Formula  Space group  Functional  Remark  Result
F6Fe4O  C2/c  r²SCAN+U shifted to the HSE06 gap  -  index of refraction at 589 nm for light polarized 40° from the c-axis 1.67; refractive index for 589 nm light polarised parallel to the b-axis 1.67; refractive index n at 42° from [100] (λ = 589 nm) 1.69
Ag5Pt3  C2/m  r2SCAN  -  bare Drude plasma energy 5.35 eV; minimum unscreened plasma energy over polarizations 4.64 eV; quasi-static Q_LSPR (−ε1/ε2) at 633 nm 0.67; solar energy absorption of an opaque layer 28 %; daylight transmittance of a 10 nm film 27 %; width of the energy range where the principal components of Re ε differ in sign 0.00 eV
Mn4RuV5  P4/mmm  r2SCAN  -  imaginary dielectric function ε2 (interband only) at 3 eV 23; imaginary dielectric function ε2 (interband only) at 5 eV 10
ordered Ba0.5Sr0.5La2O4  Pmc21  r2SCAN  -  oxygen 2p occupation number per atom 4.9; VBM-referenced center of mass of the occupied O 2p partial DOS -1.17 eV
Al3N5Sr3  P-1  r2SCAN  -  stiffness coefficient c44 76.7 GPa; stiffness coefficient c55 62.2 GPa; stiffness coefficient c66 56.9 GPa; stiffness coefficient c14 -17.7 GPa; stiffness coefficient c15 1.8 GPa; stiffness coefficient c16 -5.7 GPa
Br6CdRbSb  P312  r²SCAN+rVV10  -  average Bader volume per Rb atom 29.7 Å3; average Bader volume per Cd atom 17.1 Å3; average Bader volume per Sb atom 20.6 Å3; average Bader volume per Br atom 41.4 Å3
Co3Fe5  Pmmm  r2SCAN  -  absorption cross section per unit volume of a small sphere in water from 400 to 700 nm 13 μm²/μm³; absorption cross section per unit volume of a small sphere in water from 700 to 1350 nm 5.7 μm²/μm³
RbTlCdCl6  P312  r²SCAN+rVV10  -  CBM effective mass 1.20 m_0
Gd3NbO4S3  Pna21  r2SCAN  -  oxygen 2p occupation number per atom 4.8; VBM-referenced center of mass of the occupied O 2p partial DOS -3.50 eV; sulfur 3p occupation number per atom 4.7; VBM-referenced center of mass of the occupied S 3p partial DOS -1.61 eV
Ga16Pd3Y4  P4/mmm  r2SCAN  -  theoretical energy gap 0.00 eV
Ge2MgRu  Cmcm  r2SCAN  -  bulk elastic modulus 118 GPa
BeF5Pu  C2/c  r2SCAN  -  formation energy relative to the convex hull 117 meV per atom; cohesive energy Ec 5.41 eV atom⁻¹; volumetric mass density 4.91 g cm⁻³; spin-orbit-corrected formation energy per atom -3.761 eV atom⁻¹
CsCuUTe4  P21/m  r²SCAN+rVV10  -  modulus of the U atomic spin moment with SO coupling 1.87 μB
Au2CuMg4  R-3m  r2SCAN  -  enthalpy of formation -0.42 eV atom⁻¹
TbMg3  Fm-3m  r2SCAN  -  stiffness coefficient c11 63.5 GPa; stiffness coefficient c12 32.5 GPa; stiffness coefficient c44 46.5 GPa
Mn2TiSnO6  R3  HSE06  -  theoretical Eg (direct) 3.33 eV; theoretical band gap in the presence of spin-orbit coupling 3.11 eV
Al8Mg3Sr  P3m1  r2SCAN  -  ⟨q_Bader⟩(Sr) 1.15 e; ⟨q_Bader⟩(Mg) 1.50 e; ⟨q_Bader⟩(Al) -0.71 e
CaCl6In2Mn  R-3  HSE06  -  theoretical energy gap 4.39 eV
C2TiV2  Immm  r2SCAN  metallic, and in good metals electrons carry most of the heat  carrier thermal conductivity at 300 K according to the Wiedemann–Franz law 43 W/(m K); K/G 1.43; longitudinal wave velocity 8.88 km/s; transverse speed of sound 5.34 km/s; average speed of sound 5.91 km/s; Debye temperature 790 K; glass limit of κ_lat 2.2 W/(m K)
La3CoAg  C2/m  r2SCAN  -  average Bader volume per La atom 27.8 Å3; average Bader volume per Co atom 23.8 Å3; average Bader volume per Ag atom 33.3 Å3
KO6SbU  Ima2  r²SCAN shifted to the HSE06 gap  -  n (E ∥ a, λ = 589 nm) 1.93; refractive index for 589 nm light polarised parallel to the b-axis 1.91; refractive index nc at 589 nm 1.98
CrFe7  Fm-3m  r2SCAN  -  ⟨q_Bader⟩(Cr) 0.50 e; ⟨q_Bader⟩(Fe) -0.07 e
CaY2ZrO6  R3  r2SCAN  -  bulk elastic modulus 141 GPa
As2IrSr  R-3m  r2SCAN  -  density of states at the Fermi level 0.40 per eV per atom